DFT results

Crystal	Symmetry	Method	Intensity reflection coefficient at 450 nm [%]	Intensity reflection coefficient at 550 nm [%]	Intensity reflection coefficient at 633 nm [%]	Intensity reflection coefficient at 650 nm [%]
AgGaAl4	P2/c, #13	r²SCAN	88	87	87	86
Ti2NbSi2	P4/mbm	r²SCAN	48	50	50	50
MgHfPdCu	F-43m, #216	r²SCAN	36	35	52	55
HfRuC	P-62m, #189	r²SCAN	50	50	47	46